DFT results

glassy Al₀.₅₅La₀.₂₉Nb₀.₁₆O₁.₆₆ by r²SCAN+rVV10 (remark: a learned potential made the glass) → density 4.58 g/cm³
amorphous Ge49Se40Te11 by r²SCAN+rVV10 (remark: a learned potential made the glass) → electronic dielectric constant 13.5, static dielectric constant 25.2
glassy Si₀.₅₈Al₀.₄₂O₁.₇₉ by r²SCAN+rVV10 (remark: a learned potential made the glass; this method failed its lab check; its conductivities tend to be low) → Allen-Feldman thermal conductivity at 300 K 0.940 W/(m K), thermal diffusivity at 300 K 0.514 mm²/s
glassy Ge₃₄S₁₆Sb₂₀Te₃₀ by r²SCAN+rVV10 (remark: a learned potential made the glass) → density 5.172 g/cm³, Young's modulus 28.964 GPa, mean coordination 2.940, mean bond length 2.643 Å, formation energy -0.004 eV/atom